DFT results

Rh2Te6O15 in R-3 by HSE06+D3 -> magnetic moment 0.0 μB per atom
PuCuHg in P-62m by r2SCAN meta-GGA -> formation energy per atom -0.2 eV atom⁻¹
Mn2Li6ON2S in Pc, no. 7 by PBE0 -> formation energy per atom -1.0 eV atom⁻¹
Cr2La2B3 in P6/mmm, no. 191 by r2SCAN meta-GGA -> largest local moment 2.95 μB, magnetization 0.16 T, modulus of the electron spin polarization P(E_F) 44 %, energy advantage of parallel spin alignment over the best alternative arrangement -259 meV per magnetic atom